HfS8Zr3 (P2/m, No. 10), two-dimensional (2D) nanosheet, 1L nanosheet; DFT-PBEsol; EA 5.36 eV
AsB4PSb2 (R3m, No. 160), (11-20) surface plane, 3.5 Å thick film; DFT-HSE06; calculated lowest direct band-gap energy E_dir 2.079 eV
B3W2 (Imm2, No. 44), neutral W vacancy defect (VW) (8-fold site), 25-site supercell, μ_B at the B-rich limit; DFT-r2SCAN; E_form 2.79 eV
NbW2 (P-3m1), (0001) surface, 11.0 Å film; DFT-r2SCAN; mean nearest-neighbour distance 2.648 Å; distance between the top and bottom atomic planes of the slab 9.840 Å; min. internuclear distance 2.598 Å